{"compound": "Au₃CuSr₂Ge₄", "space_group": "P-4m2, no. 115", "method": "DFT-r2SCAN", "volume-normalised absorption cross-section of a small spherical particle in water over 400–700 nm [μm²/μm³]": 24, "volume-normalised absorption cross-section of a small spherical particle in water over 700–1350 nm [μm²/μm³]": 5.9}